formula & system & method & total Hirshfeld charge of the CH$_{2}$ moiety [e] & q$_{Hirshfeld}$ of the C atom not bonded to H [e] & Hirshfeld charge of the oxygen atom [e] \\
\hline
gaseous CH2=C=O & name: ketene & ωB97X-D3(BJ) & -0.04 & 0.19 & -0.16 \\